We ran r2SCAN meta-GGA on a (001)-oriented BiAuOTe surface (P4/nmm, tetragonal) (terminated by half a plane of Au, with Te beneath, from the bulk band edges) and found that its electron affinity is 4.8 eV.

We ran HSE06 hybrid DFT on the (103) surface of Sr2Fe2OSe2F2 (I4/mmm) (ending in half a plane of FeO over Se, from the bulk band edges) and found that its electron affinity is 2.3 eV.

We ran r²SCAN+rVV10 on the (001) surface of Cs3SbS4·H2O (P21/c) (ending in Cs over S, from the bulk band edges) and found that its electron affinity is 1.9 eV.

We ran r²SCAN+rVV10 on a (001)-oriented BaTeS3 surface (Pnma, orthorhombic) (S-terminated, with Ba beneath, from the bulk band edges) and found that its electron affinity is 2.8 eV.

We ran HSE06 hybrid DFT on the (10-11) surface of SrIr2P2 (P3221) (ending in P over Ir, from the bulk band edges) and found that its electron affinity is 3.8 eV.

We ran HSE06 hybrid DFT on a (10-11)-oriented Cu3VTe3Se surface (R3m, rhombohedral) (terminated by half a plane of Cu, with Te beneath, from the bulk band edges) and found that its electron affinity is 3.5 eV.

When the (111) surface of Be2C (Fm-3m) (ending in Be over C, from the bulk band edges) is calculated with HSE06 hybrid DFT, the electron affinity is 1.8 eV.

When a (0001)-oriented LaCrTeO6 surface (P-31c, trigonal) (terminated by half a plane of La, with 3 O beneath, from the bulk band edges) is calculated with HSE06 hybrid DFT, the electron affinity is 0.2 eV.

When a (100)-oriented monoclinic CaGa2O4 surface (O-terminated, with Ca beneath, from the bulk band edges) is calculated with HSE06 hybrid DFT, the electron affinity is 2.9 eV.

We ran r2SCAN meta-GGA on a (100)-oriented Sr2SnS5 surface (P2_12_12, orthorhombic) (terminated by half a plane of Sr2S2, with S beneath, from the bulk band edges) and found that its electron affinity is 3.3 eV.

When the (001) surface of SrCu2(SeO3)2Cl2 (P21) (ending in Cu over SeO2Cl, from the bulk band edges) is calculated with r2SCAN meta-GGA, the electron affinity is 5.5 eV.

We ran r²SCAN+U on a (110)-oriented ZnGa2VO6 surface (C2/c, monoclinic) (O-terminated, with O and V beneath, from the bulk band edges) and found that its electron affinity is 5.0 eV.

When a (10-17)-oriented TlGdTe2 surface (R-3m, rhombohedral) (terminated by half a plane of Tl, with Te beneath, from the bulk band edges) is calculated with HSE06 hybrid DFT, the electron affinity is 3.0 eV.

When a (100)-oriented Mg2Ni3O8 surface (C2/m, monoclinic) (Mg-terminated, with 4 O beneath, from the bulk band edges) is calculated with HSE06 hybrid DFT, the electron affinity is 7.4 eV.

When a (101)-oriented LaCuOS surface (P4/nmm, tetragonal) (La-terminated, with CuO beneath, from the bulk band edges) is calculated with r2SCAN meta-GGA, the electron affinity is 0.8 eV.

We ran r²SCAN+U on a (101)-oriented Ba2CoO4 surface (Pnma, orthorhombic) (terminated by 2 O, with Ba beneath, from the bulk band edges) and found that its electron affinity is 2.9 eV.